According to hybrid DFT (HSE06), orthorhombic NbW3 (space group Immm, orthorhombic) (remark: doubtful: it includes the strain energy of another functional's geometry) has an energy relative to the Fm-3m structure of 9.41 meV/atom. At the MACE-MPA-0 (machine-learned potential) level, ZrGe (space group Cmcm) shows an energy relative to the Fm-3m structure of -77.65 meV/atom. At the RPA@r2SCAN level, cubic TiCu2Ga (space group F-43m, cubic) shows an energy relative to the Fm-3m structure of 73.52 meV/atom. According to hybrid DFT (HSE06), rhombohedral Ba2AuAs (space group R-3m, rhombohedral) (remark: doubtful: it includes the strain energy of another functional's geometry) has an energy relative to the Fm-3m structure of 27.38 meV/atom. At the WC level, tetragonal Li2O (space group P4_2/mnm, tetragonal) (relaxed from the Pnnm structure) (remark: doubtful: it includes the strain energy of another functional's geometry) shows an energy relative to the Fm-3m structure of 60.64 meV/atom. At the WC level, orthorhombic Au2Si (space group Cmcm, orthorhombic) (remark: doubtful: it includes the strain energy of another functional's geometry) shows an energy relative to the Fm-3m structure of 82.59 meV/atom. At the rSCAN level, tetragonal MgScAu2 (space group P4/mmm, tetragonal) (remark: doubtful: it includes the strain energy of another functional's geometry) shows an energy relative to the Fm-3m structure of 28.06 meV/atom. At the AM05 level, Sr2AuP (space group R-3m) (remark: doubtful: it includes the strain energy of another functional's geometry) shows an energy relative to the Fm-3m structure of 40.46 meV/atom.